First-principles data

Calculations on hydrogen at the Σ5 (310)[001] symmetric tilt grain boundary in bcc tungsten (most favorable interstitial site, 1 solute per 0.79 nm² of boundary) with r²SCAN (remark: this method missed its lab check) yield a segregation energy from an interstitial site in bulk W (negative if bound) of -1.03 eV.